First-principles data

Calculations on Mg2LuZn4 in I4/mmm with PET-OMAD-S (machine-learned potential) yield an elastic constant C11 of 128.8 GPa, an elastic constant C12 of 43.66 GPa, an elastic constant C13 of 33.99 GPa, an elastic constant C33 of 93.07 GPa and an elastic constant C44 of -11.36 GPa.
Calculations on tetragonal Zn3SnSe4 in I-42m with GGA-PBEsol (remark: doubtful: the cell is unstable against strain in DFT) yield an elastic constant C11 of 67.95 GPa, an elastic constant C12 of 48.21 GPa, an elastic constant C13 of 47.53 GPa, an elastic constant C33 of 62.48 GPa and an elastic constant C44 of -25.75 GPa.
Calculations on hexagonal RbBrF2 in P63/mmc with PET-MAD-S 1.6 (machine-learned potential) yield an elastic constant C11 of 27.90 GPa, an elastic constant C12 of 13.89 GPa, an elastic constant C13 of 14.59 GPa, an elastic constant C33 of 23.04 GPa and an elastic constant C44 of -1.66 GPa.
Calculations on hexagonal ZrPtIn in P-62m with SevenNet-0 (machine-learned potential) yield an elastic constant C11 of 144.9 GPa, an elastic constant C12 of 167.1 GPa, an elastic constant C13 of 121.0 GPa, an elastic constant C33 of 132.8 GPa and an elastic constant C44 of 19.03 GPa.
Calculations on AgAlTe2 in R-3m with GGA-PBEsol yield an elastic constant C11 of 62.94 GPa, an elastic constant C12 of 22.69 GPa, an elastic constant C13 of 26.08 GPa, an elastic constant C33 of 181.0 GPa and an elastic constant C44 of 0.70 GPa.
Calculations on hexagonal RbIBr2 in P63/mmc with MACE-MPA-0 (machine-learned potential) yield an elastic constant C11 of 7.48 GPa, an elastic constant C12 of 4.54 GPa, an elastic constant C13 of 7.74 GPa, an elastic constant C33 of 14.47 GPa and an elastic constant C44 of -0.93 GPa.
Calculations on tetragonal Ta5Hg in P4/mmm with MACE-MPA-0 (machine-learned potential) (remark: doubtful: the cell is unstable against strain in DFT) yield an elastic constant C11 of 266.7 GPa, an elastic constant C12 of 141.1 GPa, an elastic constant C13 of 140.9 GPa, an elastic constant C33 of 284.9 GPa and an elastic constant C44 of 29.63 GPa.
Calculations on trigonal BaMoAsO6 in P312 with SevenNet-l3i5 (machine-learned potential) yield an elastic constant C11 of 108.0 GPa, an elastic constant C12 of 192.6 GPa, an elastic constant C13 of 45.08 GPa, an elastic constant C33 of 102.8 GPa and an elastic constant C44 of 20.59 GPa.